Boltzmann equation in r2SCAN+U, with Ir's mass set to 55.9 gives the iron iridium oxide FeIrO4 [#109] (temperature: 300, mass of: Ir, mass: 55.9) a mean relative phonon linewidth at 300 K (BTE, r2SCAN+U, one element's mass changed) of 1.11 %, a κ_C/(κ_P + κ_C) at T = 300 K (phonon BTE, r2SCAN+U, mass substitution on one element) of 2.16 %, a relative contribution of four-phonon processes to the scattering of heat-carrying modes at 300 K, from the r²SCAN+U Boltzmann transport equation with the atomic mass of one element modified of 4.1 % and a phonon MFP at 50% κ_L accumulation at 300 K from the r2SCAN+U BTE with the atomic mass of one element modified of 60.3 nm.
Boltzmann equation in r2SCAN+U, with V's mass set to 92.9 predicts that the magnesium iron vanadium oxide Mg30FeVO32 [#123] (temperature: 300, mass of: V, mass: 92.9) has a mean relative phonon linewidth at 300 K (BTE, r2SCAN+U, one element's mass changed) of 0.83 %, a relative contribution of four-phonon processes to the scattering of heat-carrying modes at 300 K, from the r²SCAN+U Boltzmann transport equation with the atomic mass of one element modified of 3.5 % and a phonon MFP at 50% κ_L accumulation at 300 K from the r2SCAN+U BTE with the atomic mass of one element modified of 179.1 nm.
Boltzmann equation in r2SCAN+U, with K's mass set to 1 gives the potassium manganese oxide KMn3O6 [#8] (temperature: 300, mass of: K, mass: 1.0) a mean relative phonon linewidth at 300 K (BTE, r2SCAN+U, one element's mass changed) of 1.26 %, a κ_C/(κ_P + κ_C) at T = 300 K (phonon BTE, r2SCAN+U, mass substitution on one element) of 1.49 %, a relative contribution of four-phonon processes to the scattering of heat-carrying modes at 300 K, from the r²SCAN+U Boltzmann transport equation with the atomic mass of one element modified of 2.7 % and a phonon MFP at 50% κ_L accumulation at 300 K from the r2SCAN+U BTE with the atomic mass of one element modified of 59.7 nm.
Boltzmann equation in r2SCAN+U, with Mg's mass set to 87.6 gives Ba2MgCoV2F14 [#15] (temperature: 300, mass of: Mg, mass: 87.6) a mean relative phonon linewidth at 300 K (BTE, r2SCAN+U, one element's mass changed) of 7.18 %, a κ_C/(κ_P + κ_C) at T = 300 K (phonon BTE, r2SCAN+U, mass substitution on one element) of 60.60 %, a relative contribution of four-phonon processes to the scattering of heat-carrying modes at 300 K, from the r²SCAN+U Boltzmann transport equation with the atomic mass of one element modified of 15.0 % and a phonon MFP at 50% κ_L accumulation at 300 K from the r2SCAN+U BTE with the atomic mass of one element modified of 2.8 nm.
Boltzmann equation in r2SCAN+U, with Bi's mass set to 58.7 predicts that the bismuth nickel oxide Bi2NiO6 [#136] (temperature: 300, mass of: Bi, mass: 58.7) has a mean relative phonon linewidth at 300 K (BTE, r2SCAN+U, one element's mass changed) of 1.23 %, a relative contribution of four-phonon processes to the scattering of heat-carrying modes at 300 K, from the r²SCAN+U Boltzmann transport equation with the atomic mass of one element modified of 14.6 % and a phonon MFP at 50% κ_L accumulation at 300 K from the r2SCAN+U BTE with the atomic mass of one element modified of 32.9 nm.
Boltzmann equation in r2SCAN+U, with Ti's mass set to 178.5 predicts that the titanium vanadium oxide TiV2O4 [#227] (temperature: 300, mass of: Ti, mass: 178.5) has a mean relative phonon linewidth at 300 K (BTE, r2SCAN+U, one element's mass changed) of 0.81 %, a κ_C/(κ_P + κ_C) at T = 300 K (phonon BTE, r2SCAN+U, mass substitution on one element) of 1.50 %, a relative contribution of four-phonon processes to the scattering of heat-carrying modes at 300 K, from the r²SCAN+U Boltzmann transport equation with the atomic mass of one element modified of 5.2 % and a phonon MFP at 50% κ_L accumulation at 300 K from the r2SCAN+U BTE with the atomic mass of one element modified of 158.9 nm.
Boltzmann equation in r2SCAN+U, with Si's mass set to 72.6 predicts that Ni2SiO4 [#227] (temperature: 300, mass of: Si, mass: 72.6) has a mean relative phonon linewidth at 300 K (BTE, r2SCAN+U, one element's mass changed) of 1.01 %, a κ_C/(κ_P + κ_C) at T = 300 K (phonon BTE, r2SCAN+U, mass substitution on one element) of 2.35 %, a relative contribution of four-phonon processes to the scattering of heat-carrying modes at 300 K, from the r²SCAN+U Boltzmann transport equation with the atomic mass of one element modified of 3.0 % and a phonon MFP at 50% κ_L accumulation at 300 K from the r2SCAN+U BTE with the atomic mass of one element modified of 106.8 nm.
Boltzmann equation in r2SCAN+U, with Ti's mass set to 72.6 gives Ni4TiGeO8 [#216] (temperature: 300, mass of: Ti, mass: 72.6) a mean relative phonon linewidth at 300 K (BTE, r2SCAN+U, one element's mass changed) of 1.20 %, a κ_C/(κ_P + κ_C) at T = 300 K (phonon BTE, r2SCAN+U, mass substitution on one element) of 1.78 %, a relative contribution of four-phonon processes to the scattering of heat-carrying modes at 300 K, from the r²SCAN+U Boltzmann transport equation with the atomic mass of one element modified of 3.2 % and a phonon MFP at 50% κ_L accumulation at 300 K from the r2SCAN+U BTE with the atomic mass of one element modified of 155.9 nm.
Boltzmann equation in r2SCAN+U, with Sc's mass set to 88.9 gives double perovskite NiMnSc2O6 (temperature: 300, mass of: Sc, mass: 88.9) a mean relative phonon linewidth at 300 K (BTE, r2SCAN+U, one element's mass changed) of 2.76 %, a κ_C/(κ_P + κ_C) at T = 300 K (phonon BTE, r2SCAN+U, mass substitution on one element) of 13.67 %, a relative contribution of four-phonon processes to the scattering of heat-carrying modes at 300 K, from the r²SCAN+U Boltzmann transport equation with the atomic mass of one element modified of 14.9 % and a phonon MFP at 50% κ_L accumulation at 300 K from the r2SCAN+U BTE with the atomic mass of one element modified of 24.2 nm.
Boltzmann equation in r2SCAN+U, with Bi's mass set to 65 gives BiNiO(AsO4) [#2] (temperature: 300, mass of: Bi, mass: 65.0) a mean relative phonon linewidth at 300 K (BTE, r2SCAN+U, one element's mass changed) of 1.95 %, a κ_C/(κ_P + κ_C) at T = 300 K (phonon BTE, r2SCAN+U, mass substitution on one element) of 5.52 %, a relative contribution of four-phonon processes to the scattering of heat-carrying modes at 300 K, from the r²SCAN+U Boltzmann transport equation with the atomic mass of one element modified of 5.3 % and a phonon MFP at 50% κ_L accumulation at 300 K from the r2SCAN+U BTE with the atomic mass of one element modified of 43.5 nm.
Boltzmann equation in r2SCAN+U, with Te's mass set to 184 predicts that NiTeO4 [#14] (temperature: 300, mass of: Te, mass: 184.0) has a mean relative phonon linewidth at 300 K (BTE, r2SCAN+U, one element's mass changed) of 0.91 %, a κ_C/(κ_P + κ_C) at T = 300 K (phonon BTE, r2SCAN+U, mass substitution on one element) of 1.03 %, a relative contribution of four-phonon processes to the scattering of heat-carrying modes at 300 K, from the r²SCAN+U Boltzmann transport equation with the atomic mass of one element modified of 3.6 % and a phonon MFP at 50% κ_L accumulation at 300 K from the r2SCAN+U BTE with the atomic mass of one element modified of 65.0 nm.
Boltzmann equation in r2SCAN+U, with Li's mass set to 63.5 predicts that the lithium manganese vanadium oxide LiMnVO4 [#63] (temperature: 300, mass of: Li, mass: 63.5) has a mean relative phonon linewidth at 300 K (BTE, r2SCAN+U, one element's mass changed) of 4.04 %, a κ_C/(κ_P + κ_C) at T = 300 K (phonon BTE, r2SCAN+U, mass substitution on one element) of 11.64 %, a relative contribution of four-phonon processes to the scattering of heat-carrying modes at 300 K, from the r²SCAN+U Boltzmann transport equation with the atomic mass of one element modified of 11.6 % and a phonon MFP at 50% κ_L accumulation at 300 K from the r2SCAN+U BTE with the atomic mass of one element modified of 20.8 nm.
Boltzmann equation in r2SCAN+U, with Ta's mass set to 50.9 gives the copper tantalum oxide Cu11Ta6O26 [#2] (temperature: 300, mass of: Ta, mass: 50.9) a mean relative phonon linewidth at 300 K (BTE, r2SCAN+U, one element's mass changed) of 2.85 %, a κ_C/(κ_P + κ_C) at T = 300 K (phonon BTE, r2SCAN+U, mass substitution on one element) of 21.31 %, a relative contribution of four-phonon processes to the scattering of heat-carrying modes at 300 K, from the r²SCAN+U Boltzmann transport equation with the atomic mass of one element modified of 5.7 % and a phonon MFP at 50% κ_L accumulation at 300 K from the r2SCAN+U BTE with the atomic mass of one element modified of 32.6 nm.
Boltzmann equation in r2SCAN+U, with Zn's mass set to 7 predicts that ZnV4(PO4)6 [#2] (temperature: 300, mass of: Zn, mass: 7.0) has a mean relative phonon linewidth at 300 K (BTE, r2SCAN+U, one element's mass changed) of 6.79 %, a κ_C/(κ_P + κ_C) at T = 300 K (phonon BTE, r2SCAN+U, mass substitution on one element) of 37.31 %, a relative contribution of four-phonon processes to the scattering of heat-carrying modes at 300 K, from the r²SCAN+U Boltzmann transport equation with the atomic mass of one element modified of 39.9 % and a phonon MFP at 50% κ_L accumulation at 300 K from the r2SCAN+U BTE with the atomic mass of one element modified of 5.5 nm.
Boltzmann equation in r2SCAN+U, with Cr's mass set to 27 gives the aluminum chromium oxide Al3CrO6 [#146] (temperature: 300, mass of: Cr, mass: 27.0) a mean relative phonon linewidth at 300 K (BTE, r2SCAN+U, one element's mass changed) of 0.66 %, a κ_C/(κ_P + κ_C) at T = 300 K (phonon BTE, r2SCAN+U, mass substitution on one element) of 1.31 %, a relative contribution of four-phonon processes to the scattering of heat-carrying modes at 300 K, from the r²SCAN+U Boltzmann transport equation with the atomic mass of one element modified of 2.7 % and a phonon MFP at 50% κ_L accumulation at 300 K from the r2SCAN+U BTE with the atomic mass of one element modified of 61.0 nm.
Boltzmann equation in r2SCAN+U, with As's mass set to 121.8 gives ScCrAsO6 [#9] (temperature: 300, mass of: As, mass: 121.8) a mean relative phonon linewidth at 300 K (BTE, r2SCAN+U, one element's mass changed) of 1.27 %, a κ_C/(κ_P + κ_C) at T = 300 K (phonon BTE, r2SCAN+U, mass substitution on one element) of 3.82 %, a relative contribution of four-phonon processes to the scattering of heat-carrying modes at 300 K, from the r²SCAN+U Boltzmann transport equation with the atomic mass of one element modified of 2.6 % and a phonon MFP at 50% κ_L accumulation at 300 K from the r2SCAN+U BTE with the atomic mass of one element modified of 52.9 nm.